Task: estimate the PBE0-D3(BJ)//ωB97X-D3(BJ) result for the dissociation of SiF(NH$_2$) into Si(NH$_2$) and F in the gas phase (remark: not checked against measurements).
Answer: 0 K bond dissociation energy 6.11 eV

Task: estimate the r2SCAN + Boltzmann transport with electron-phonon scattering result for L12 LaPb$_3$ in Pm$\bar{3}$m (remark: this method missed its lab check on Hall coefficients for a constant mean free path; may not be converged).
Answer: low-field Hall coefficient R$_0$ at T = 295 K -0.108 ×10⁻¹⁰ m³/C and phonon-limited Hall mobility μ$_H$ at 295 K 0.45 cm² V⁻¹ s⁻¹

Task: estimate the HSE06 on r2SCAN geometries result for heavily Sb-doped 4H-SiC (P6_3mc) with 2.78% substitution on the Si sublattice (1.3×10²¹ cm⁻³) (uncharged dopants in a regular array, each on a quasi-cubic site next to 4 carbon atoms, r2SCAN lattice as before doping, 3m symmetry at the dopant, SOC ignored) (remark: not checked against measurements; another form is close in energy, and other methods may prefer it).
Answer: Fermi level position above the CBM (pristine host, same electron density, compensating jellium) 0.384 eV

Q: What does r2SCAN+rVV10//rev-vdW-DF2 give for the reaction NH* → H* + N* on Al-terminated Al3Ti(110) (remark: not checked against measurements)?
A: The Δ$_r$E for separately adsorbed species is 0.50 eV.

Task: estimate the HSE06 on r2SCAN geometries result for Cu interstitial at the perfect screw (0°) dislocation in cubic Si (silicon) in Fd$\bar{3}$m (Burgers vector 1/2⟨110⟩, line along ⟨110⟩, core structure: glide set, reconstructed with a double period, one defect per 15.4 Å of line) (remark: the same calculation in r2SCAN missed its lab check; the clean core has a lower form, which was corrected for).
Answer: defect–dislocation binding energy for q = +1, positive for attraction 0.55 eV and defect–dislocation binding energy for q = 0, positive for attraction 0.83 eV

Q: What does r²SCAN give for a Ga atom (with a share of the trapped electrons; neighbours O at 1.86, 1.87 and 1.99 Å; nearest metal In at 2.79 Å; 1.6 Å from the defect) at an O vacancy (charge 0; the missing O was bonded to 3 In and 1 Ga; nearest metals Ga at 1.6 Å, In at 1.9 Å, In at 2.4 Å, In at 2.5 Å and In at 3.7 Å) in amorphous In-Ga mixed oxide with a molar In-to-Ga ratio of 3:1 (remark: a learned potential made the glass)?
A: The increase in s-electron count within the atomic sphere relative to the same atom without the defect is 0.09.

Q: What does HSE06 (relaxed in HSE06) give for N on O's site in amorphous InGaZnO4 (at an O site originally bonded to Ga at 1.89 Å, Zn at 2.07 Å, In at 2.13 Å, Zn at 2.15 Å, Fermi level at the conduction band minimum, against ½N2 and ½O2) (remark: a learned potential made the glass; not checked against measurements, and a related check on crystals missed; one site in one model)?
A: The ΔE$_f$ (charge +1) is 5.31 eV, the ΔE$_f$ (charge 0) is 4.65 eV and the ΔE$_f$ (charge -1) is 4.00 eV.

Task: estimate the r2SCAN ΔSCF on r2SCAN+rVV10 geometries result for a surface C atom (bonded to 4 C; 1.5 Å below the surface's top heavy atom; one of 8 alike) of bare diamond(100), with symmetric dimers (2×1).
Answer: C 1s XPS binding energy on the vacuum scale with single-line experimental calibration 291.21 eV

Q: What does LAK on r2SCAN geometries give for a Ga atom (bonded to 4 O; 3.70 Å from the defect) at an O vacancy (charge 0; the missing O was bonded to 1 In and 2 Ga; nearest metals In at 1.5 Å, Ga at 1.8 Å, Ga at 2.5 Å, Ga at 3.4 Å and Ga at 3.7 Å) in amorphous In-Ga mixed oxide with a molar In-to-Ga ratio of 1:5 (remark: such values missed their lab check; a learned potential made the glass)?
A: The nuclear quadrupole coupling constant C_Q of ⁷¹Ga is 15.6 MHz.

Q: What does PBE0-D3(BJ)/SMD//B3LYP-D4 give for the aqueous cleavage of the Si-N bond of Si(SiH3)(NH2)2-NHSiH3 (a cluster model of silicon-rich nitride) by acid hydrolysis with H3O⁺ (1 M etchant, 3 more waters treated explicitly, associative channel) (remark: this method missed its lab check)?
A: The ΔG(separated reactants → reactant complex) at 25 °C is -20.4 kJ mol⁻¹, the Gibbs free energy of the first transition state (Si-O bond formation) relative to the separated reactants at 25 °C is 2.1 kJ mol⁻¹, the free-energy difference at 25 °C (first intermediate, an adduct, minus separated reactants) is -17.1 kJ mol⁻¹, the Gibbs free energy change from the separated reactants to the second intermediate, an adduct, at 25 °C is -1.8 kJ mol⁻¹, the ΔG(INT3, adduct) vs. separated reactants at 25 °C is -43.5 kJ mol⁻¹ and the product-complex free energy at 25 °C, referenced to the free reactants is -92.5 kJ mol⁻¹.

Q: What does HSE06 at r2SCAN's lattice give for the hydrogen-hydrogen pair (H$_{i}$–H$_{i}$) in wurtzite zinc(II) oxide (charge state 0, C_3v symmetry)?
A: The d(H–H) at the defect is 0.742 Å.

Q: What does rev-vdW-DF2 give for *CH$_3$CH$_2$CH$_2$C → *CH$_2$CH$_2$CH$_2$C + *H over Ru(0001)?
A: The C-H bond length in the transition state (breaking bond) is 1.56 Å, the magnitude of the imaginary frequency at the transition state in the rigid-slab approximation is 911 cm^-1, the q$_{Bader}$(ads) at the TS is -0.52 e and the zero-point energy contribution to the forward activation barrier is -0.13 eV.

Q: What does r2SCAN molecular dynamics give for the recoil ejection of O from the surface of (101)-oriented α-cristobalite SiO$_2$ with surface chlorine at an areal density of 4.9 × 10¹⁴ cm⁻² (single trajectory, O bonded to 2 Si atoms of the slab and 1.87 Å lower than the highest atom, given 11.28 eV of kinetic energy along the outward normal, 1.63 nm² supercell, T = 0 K)?
A: The sphere-integrated magnetic moment on the O after 4.75 fs is 0.00 μB, the sphere-integrated magnetic moment on the O after 10.37 fs is 0.00 μB, the sphere-integrated magnetic moment on the O after 18.59 fs is 0.37 μB, the sphere-integrated magnetic moment on the O after 28.8 fs is 1.22 μB, the sphere-integrated magnetic moment on the O after 45.35 fs is 1.45 μB and the sphere-integrated magnetic moment on the O after 66.35 fs is 1.50 μB.

Q: What does r2SCAN on HSE06 geometries give for a sodium-for-indium substitution in bixbyite indium(III) oxide (charge -1, spin 1/2, on the In site with 6 O at a mean 2.18 Å, about C1 symmetry, nucleus: In with 6 O at 2.12 to 2.22 Å, 2.16 Å from the atom with the most spin) (remark: this charge is never the stable one; the isotropic part lacks core polarization)?
A: The A$_{iso}$(¹¹⁵In) is -109 MHz and the ¹¹⁵In dipolar hyperfine coupling T (A∥ = A$_{iso}$ + 2T) is -2.30 MHz.

Task: estimate the r²SCAN result for an O atom (bonded to 1 In, 1 Ga and 1 Zn; 3.58 Å from the defect) at an O vacancy (charge 0; the missing O was bonded to 2 In and 2 Zn; nearest metals Zn at 1.6 Å, Zn at 1.9 Å, In at 2.1 Å, In at 2.5 Å and Ga at 3.4 Å) in amorphous 2:1:1 indium-gallium-zinc oxide (remark: not checked against measurements; a learned potential made the glass; with the core hole its sign may differ).
Answer: ΔE$_B$(O 1s, initial state) with respect to the pristine-film O average -0.20 eV and ΔE$_B$(O 1s, initial state) with respect to the same site in the defect-free cell -0.07 eV

Task: estimate the ωB97X-D3(BJ) result for gaseous Mo(NMe2)2⁺ (quartet, cation of: bis(dimethylamido)molybdenum).
Answer: centre-to-ligand Mo–N distance 1.860 Å and N–Mo–N angle 131 °